Calculations on a (010)-oriented NiPd6Co2 surface (Fmmm) (11.1 Å film) with GGA-PBEsol yield a work function of 5.02 eV.
With r²SCAN, we obtain for a (101)-oriented IrLi4O4 surface (I4/m) (9.8 Å film) (remark: not the ground state) an electron affinity of 3.29 eV.